Simulation summary

[HISS] D022 niobium trialuminide, -1% (110) biaxial strain: calculated band gap = 0.00 eV; vs observed: unstrained NbAl3 (tI8 (Al3Ti type), I4/mmm): band gap = 0 eV (a metal, no gap)
[rVV10] ZrSeTe (space group C2/m): formation energy = -1.07 eV per atom